Calculated properties

trigonal YLa5O9 (space group No. 156)
functional: SevenNet-l3i5 (machine-learned potential)
lowest zone-centre optic mode frequency (negative when imaginary): 44.51 1/cm

trigonal Ga5InNAs5 (space group No. 156)
functional: PET-OMAD-S (machine-learned potential)
lowest zone-centre optic mode frequency (negative when imaginary): 33.61 1/cm

Ga2Se2Te, sheet
functional: DFT (PBE)
lowest zone-centre optic mode frequency (negative when imaginary): -46.29 1/cm

hexagonal zinc telluride (space group No. 181)
functional: DFT (PBEsol)
lowest zone-centre optic mode frequency (negative when imaginary): 50.10 1/cm

tetragonal PtCo3Fe4 (space group No. 123)
functional: PET-OMat-S (machine-learned potential)
lowest zone-centre optic mode frequency (negative when imaginary): 79.09 1/cm

rhombohedral MgSb2TiS6 (space group No. 146)
functional: DFT (PBEsol)
lowest zone-centre optic mode frequency (negative when imaginary): 64.68 1/cm

hcp elemental ruthenium
functional: DFT (PBEsol)
lowest zone-centre optic mode frequency (negative when imaginary): 201.4 1/cm

Hg2ClI (space group I4mm), +3% uniaxial strain along [110]
functional: rev-vdW-DF2
lowest zone-centre optic mode frequency (negative when imaginary): 29.76 1/cm

monoclinic Pt2CoRuSi8 (space group No. 10)
functional: PET-OMat-S (machine-learned potential)
lowest zone-centre optic mode frequency (negative when imaginary): 67.22 1/cm

HgZnS2 (space group P3m1), +0.5% biaxial strain in the (10-10) plane
functional: Stillinger-Weber (force field)
lowest zone-centre optic mode frequency (negative when imaginary): 71.56 1/cm

MoSSe, 2D sheet, -1% in-plane biaxial strain
functional: DFT (PBE)
lowest zone-centre optic mode frequency (negative when imaginary): 201.7 1/cm

β-trisilicon tetranitride, (0001) in-plane biaxial strain of -2.4%
functional: MACE-MPA-0+D3(BJ) (machine-learned potential)
lowest zone-centre optic mode frequency (negative when imaginary): 146.9 1/cm